Hf3Pt2FeAl3 [P-62m, hexagonal] / r2SCAN meta-GGA / ρ 11.67 g/cm³ / average nearest-neighbor distance ⟨dNN⟩ 2.639 Å / lattice constant a 7.146 Å / c lattice constant 3.417 Å / ⟨dNN⟩ (Fe site, 6-fold coordination) 2.492 Å
TiTa2S2Se4 [P3m1, trigonal] / r2SCAN+D3(BJ) / ρ 6.694 g/cm³ / average nearest-neighbor distance ⟨dNN⟩ 2.543 Å / lattice constant a 3.414 Å / c lattice constant 19.41 Å / ⟨dNN⟩ (Ti site, 6-fold coordination) 2.462 Å
Mn4Co3Pd [P4/mmm, tetragonal] / DFT (PBEsol) / ρ 8.744 g/cm³ / average nearest-neighbor distance ⟨dNN⟩ 2.474 Å / lattice constant a 2.862 Å / c lattice constant 11.66 Å / ⟨dNN⟩ (Pd site, 8-fold coordination) 2.628 Å
Au5CoCu4Bi2 [Cm] / DFT (PBEsol) (remark: not the ground state) / ρ 14.07 g/cm³ / average nearest-neighbor distance ⟨dNN⟩ 2.619 Å / lattice constant a 15.38 Å / b lattice parameter 3.436 Å / c lattice constant 8.261 Å / β angle of the conventional unit cell 111.9 deg
CoPd5 [Cmmm, orthorhombic] / DFT (PBEsol) / ρ 11.69 g/cm³ / average nearest-neighbor distance ⟨dNN⟩ 2.669 Å / lattice constant a 3.805 Å / b lattice parameter 11.49 Å / c lattice constant 3.839 Å / ⟨dNN⟩ (Pd site, 12-fold coordination) 2.709 Å
HfFeCd4 [F-43m, cubic] / DFT (PBEsol) (remark: not the ground state) / ρ 9.914 g/cm³ / average nearest-neighbor distance ⟨dNN⟩ 2.879 Å / lattice constant a 7.710 Å / ⟨dNN⟩ (Cd site, 6-fold coordination) 2.726 Å
YO2 [P42/mnm] / r2SCAN meta-GGA / ρ 4.271 g/cm³ / average nearest-neighbor distance ⟨dNN⟩ 2.234 Å / lattice constant a 5.141 Å / c lattice constant 3.557 Å / shortest distance between yttrium and a neighbouring atom 2.234 Å
Co3IrNi4 [P4/mmm, tetragonal] / r2SCAN meta-GGA / ρ 11.10 g/cm³ / average nearest-neighbor distance ⟨dNN⟩ 2.494 Å / lattice constant a 2.508 Å / c lattice constant 14.36 Å / ⟨dNN⟩ (Ir site, 12-fold coordination) 2.580 Å
OsBi6O12 [R-3, rhombohedral] / r2SCAN meta-GGA / ρ 9.456 g/cm³ / average nearest-neighbor distance ⟨dNN⟩ 2.095 Å / lattice constant a 10.33 Å / c lattice constant 9.328 Å
MgTi3Ir4 [R-3m] / r2SCAN meta-GGA / ρ 13.08 g/cm³ / average nearest-neighbor distance ⟨dNN⟩ 2.641 Å / lattice constant a 4.384 Å / c lattice constant 21.45 Å / ⟨dNN⟩ (Ir site, 14-fold coordination) 2.863 Å
Mn2CoAl [F-43m, cubic], +0.75% biaxial strain in the (110) plane / r2SCAN meta-GGA / ρ 6.250 g/cm³ / average nearest-neighbor distance ⟨dNN⟩ 2.552 Å / shortest Al nearest-neighbour distance 2.550 Å / maximum distance from Al to its first-shell neighbors 2.582 Å / strain perpendicular to the (110) plane -0.525 %
1T-WS2 [P-3m1, trigonal] / rev-vdW-DF2 / ρ 7.682 g/cm³ / average nearest-neighbor distance ⟨dNN⟩ 2.429 Å / lattice constant a 3.204 Å / c lattice constant 6.029 Å / ⟨dNN⟩ (W site, 6-fold coordination) 2.429 Å; vs measured: WS2 (P63/mmc): density = 7.6 g/cm³
FeAu5Ag2 [I4/mmm, tetragonal] / DFT (PBEsol) / ρ 15.98 g/cm³ / average nearest-neighbor distance ⟨dNN⟩ 2.818 Å / lattice constant a 4.019 Å / c lattice constant 16.17 Å / ⟨dNN⟩ (Fe site, 12-fold coordination) 2.821 Å
MnNi2Ga [P4/mmm, tetragonal] / DFT (PBEsol) (remark: not the ground state) / ρ 8.582 g/cm³ / average nearest-neighbor distance ⟨dNN⟩ 2.523 Å / lattice constant a 3.688 Å / c lattice constant 3.443 Å / ⟨dNN⟩ (Ni site, 12-fold coordination) 2.551 Å; vs measured: MnNi2Ga (L21, Fm-3m): density = 8.13 g/cm³ (powder, X-ray density from cell 5.825 A, X-ray diffraction)
V5Ag7 [C2/m, monoclinic] / DFT (PBEsol) / ρ 9.053 g/cm³ / average nearest-neighbor distance ⟨dNN⟩ 2.614 Å / lattice constant a 9.715 Å / b lattice parameter 2.856 Å / c lattice constant 13.77 Å / β angle of the conventional unit cell 104.1 deg
Fe2CuAlC [P4/mmm, tetragonal] / DFT (PBEsol) / ρ 6.769 g/cm³ / average nearest-neighbor distance ⟨dNN⟩ 2.021 Å / lattice constant a 3.714 Å / c lattice constant 3.810 Å / ⟨dNN⟩ (Cu site, 2-fold coordination) 1.905 Å
KVF2Cl2 [P4/mmm, tetragonal] / r2SCAN meta-GGA / ρ 2.707 g/cm³ / average nearest-neighbor distance ⟨dNN⟩ 2.299 Å / lattice constant a 3.872 Å / c lattice constant 8.138 Å / ⟨dNN⟩ (V site, 4-fold coordination) 1.936 Å
Sc4Ag2PdAl [R-3m] / r2SCAN meta-GGA / ρ 5.684 g/cm³ / average nearest-neighbor distance ⟨dNN⟩ 2.860 Å / lattice constant a 4.785 Å / c lattice constant 23.38 Å / ⟨dNN⟩ (Pd site, 8-fold coordination) 2.878 Å
Pb3Zn4Te7 [Cm, monoclinic] / HSE06 hybrid DFT / ρ 5.911 g/cm³ / average nearest-neighbor distance ⟨dNN⟩ 2.742 Å / lattice constant a 14.85 Å / b lattice parameter 4.448 Å / c lattice constant 15.11 Å / β angle of the conventional unit cell 90.67 deg
SrTiN2O8 [C2/c] / r2SCAN meta-GGA / ρ 3.503 g/cm³ / average nearest-neighbor distance ⟨dNN⟩ 1.505 Å / lattice constant a 16.27 Å / b lattice parameter 4.826 Å / c lattice constant 7.771 Å / β angle of the conventional unit cell 115.1 deg
CrV2NbN4 [I-4m2, tetragonal] / r2SCAN meta-GGA / ρ 6.560 g/cm³ / average nearest-neighbor distance ⟨dNN⟩ 2.075 Å / lattice constant a 4.272 Å / c lattice constant 8.399 Å / ⟨dNN⟩ (V site, 6-fold coordination) 2.118 Å
SrNbF6 [Fm-3m, cubic] / r2SCAN meta-GGA / ρ 2.883 g/cm³ / average nearest-neighbor distance ⟨dNN⟩ 2.035 Å / lattice constant a 8.787 Å / ⟨dNN⟩ (Sr site, 6-fold coordination) 2.413 Å
SnC2Si13 [P-42m, tetragonal] / r2SCAN meta-GGA / ρ 2.936 g/cm³ / average nearest-neighbor distance ⟨dNN⟩ 2.150 Å / lattice constant a 5.254 Å / c lattice constant 10.40 Å / ⟨dNN⟩ (C site, 4-fold coordination) 2.023 Å
TaVAl6 [Amm2, orthorhombic] / r2SCAN meta-GGA / ρ 5.427 g/cm³ / average nearest-neighbor distance ⟨dNN⟩ 2.655 Å / lattice constant a 8.382 Å / b lattice parameter 5.364 Å / c lattice constant 16.08 Å
In2BiSe [R-3m] / r2SCAN meta-GGA / ρ 7.704 g/cm³ / average nearest-neighbor distance ⟨dNN⟩ 3.007 Å / lattice constant a 4.240 Å / c lattice constant 21.50 Å / ⟨dNN⟩ (Se site, 6-fold coordination) 2.980 Å
SbSeCl [Pm, monoclinic] / rVV10 / ρ 4.356 g/cm³ / average nearest-neighbor distance ⟨dNN⟩ 2.690 Å
YCdAsO [P4/nmm] / DFT (PBEsol) / ρ 6.595 g/cm³ / average nearest-neighbor distance ⟨dNN⟩ 2.505 Å / lattice constant a 4.049 Å / c lattice constant 8.976 Å / ⟨dNN⟩ (Cd site, 8-fold coordination) 2.804 Å
Ga4TeSe2S [P3m1, trigonal] / r2SCAN+D3(BJ) / ρ 4.921 g/cm³ / average nearest-neighbor distance ⟨dNN⟩ 2.449 Å / lattice constant a 3.795 Å / c lattice constant 16.14 Å / ⟨dNN⟩ (Ga site, 4-fold coordination) 2.468 Å
Mo4VCo5 [P4/mmm, tetragonal] / DFT (PBEsol) / ρ 9.883 g/cm³ / average nearest-neighbor distance ⟨dNN⟩ 2.569 Å / lattice constant a 2.607 Å / c lattice constant 18.04 Å / ⟨dNN⟩ (Mo site, 12-fold coordination) 2.600 Å
HgBe3S3Te [P3m1, trigonal] / DFT (PBEsol) / ρ 5.016 g/cm³ / average nearest-neighbor distance ⟨dNN⟩ 2.195 Å / lattice constant a 3.715 Å / c lattice constant 12.50 Å / ⟨dNN⟩ (Be site, 4-fold coordination) 2.249 Å
Cu3Ag2Sn [Amm2, orthorhombic] / r2SCAN meta-GGA / ρ 9.517 g/cm³ / average nearest-neighbor distance ⟨dNN⟩ 2.651 Å / lattice constant a 3.984 Å / b lattice parameter 4.004 Å / c lattice constant 11.48 Å / ⟨dNN⟩ (Ag site, 13-fold coordination) 2.889 Å
KYNb2O6 [I-42m, tetragonal] / r2SCAN meta-GGA / ρ 5.422 g/cm³ / average nearest-neighbor distance ⟨dNN⟩ 2.125 Å / lattice constant a 5.577 Å / c lattice constant 8.071 Å / ⟨dNN⟩ (Y site, 12-fold coordination) 2.815 Å